Calculated properties

With r²SCAN + SOC, we obtain for negative charge carriers (e⁻) in scheelite-type potassium metaperiodate a highest power factor over relaxation time (300 K) of 3.4 ×10¹⁰ W/(m K² s), a highest power factor over relaxation time (600 K) of 9.0 ×10¹⁰ W/(m K² s) and a highest power factor over relaxation time (900 K) of 15 ×10¹⁰ W/(m K² s).